| Compound | Case | Functional | Remark | Result |
|---|---|---|---|---|
| germanium (Ge) | complex of the vacancy and substitutional Sb (VGe–SbGe), at the measured lattice, charge -1, spin 1, about C3v symmetry, nucleus: Sb with 3 Ge at 2.66 Å, part of the defect, 3.36 Å from the atom with the most spin | DD-PBE0 on HSE06 geometries | the ground state is unsure; probably depends on the cell's size; the isotropic part lacks core polarization | isotropic part of the ¹²¹Sb hyperfine tensor -21.5 MHz; anisotropic ¹²¹Sb hyperfine constant b (A∥ = a + 2b) 0.59 MHz |
| In replacing Hf near the interface of an amorphous HfO2 layer on amorphous InGa3Zn2O8 | a-HfO2 side, 2.2 Å from interface 2, site with 6 O nearest neighbors | HISS | one site in one model; involves a charge at which the stack's own anions bond to each other; the same calculation in HSE06 missed its lab check | (+1/-1) charge transition level above the a-InGa3Zn2O8 VBM 1.69 eV |
| InGaZnO4 in a low-density amorphous state at 4.75 g/cm³ | O atom (of a hydroxyl; neighbours Ga at 1.97 Å (which has 4 O), In at 2.14 Å (5 O), Zn at 2.47 Å (4 O); H at 0.981 Å; 0.98 Å from the defect) at interstitial H (charge +1; as a hydroxyl; nearest metals Ga at 2.4 Å, In at 2.7 Å, Zn at 2.9 Å, In at 2.9 Å and Zn at 3.2 Å) | LAK with a full core hole on r²SCAN geometries | such values missed their lab check; a learned potential made the glass | E_onset(with defect) − E_onset(without defect) for the same atom's O K-edge absorption 2.63 eV; defect-induced shift of the same atom's O K-edge absorption centroid 0.90 eV |
| metathesis reaction Nb(CH3)3Cl2 + BH3 → NbH(CH3)2Cl2 + BH2CH3 in the gas phase | - | ωB97X-D3(BJ) | - | entropy of reaction at 298 K and 1 bar 28.7 J/(mol K); zero-point energy correction to the reaction enthalpy 3.7 kJ/mol |
| sapphire (aluminium oxide) | complex of a vacant O site and N on the O site (VO–NO), charge +3, C2 symmetry, atom: the defect's N, with 1 O and 2 Al as neighbours | r²SCAN | - | on-site force constant along the stiffest axis (all other atoms fixed) 46.0 eV/Å²; on-site force constant along the intermediate principal axis (all other atoms fixed) 14.9 eV/Å²; self-force constant along the softest principal axis with the rest of the lattice frozen 3.87 eV/Å² |
| the reaction SiClCH3* → SiCH3* + Cl* on Co/Si-terminated CoSi2(110) | - | r²SCAN+rVV10//rev-vdW-DF2 | not checked against measurements | surface reaction energy ΔE, each adsorbate in its own cell -0.62 eV |
| near-interface Ti_Si in SiO2/4H-SiC (polar faces) | 1.3 Å into the 4H-SiC from interface 2, the C face, (000-1), of 4H-SiC against SiO2, at a site bonded to 4 C, Fermi level at the VBM of 4H-SiC, against hcp Ti and Si | HISS | one site in one model; a hybrid's energy for a metal is a doubtful reference; not checked against measurements | formation energy for a defect charge of +1 0.75 eV; formation energy for a defect charge of 0 1.07 eV; formation energy for a defect charge of -1 4.20 eV |
| 4H-carborundum | complex of S on the C site and Ga on the Si site (SC–GaSi), 4H polytype, charge 0, spin 1/2, on the hexagonal site of C and the hexagonal site of Si, about C1 symmetry, nucleus: C with 4 Si at 1.84 to 1.89 Å, 1.84 Å from the atom with the most spin | HSE | may not be the lowest state of this charge; the cell is far too small for this state; sensitive to the k-mesh | Voronoi atomic spin population ρ 0.015 electrons; site-projected net spin of s character (PAW sphere) 0.005 electrons; local p-channel spin population (PAW-sphere projection) -0.005 electrons |